r2SCAN run on Ca2Mg25Ru9Sc18 in #65, middle pair finished: shortest Ca–Ca distance = 4.566 Å
r2SCAN run on Al2CaHf5N2 in #1, close pair finished: shortest Ca–Ca distance = 3.205 Å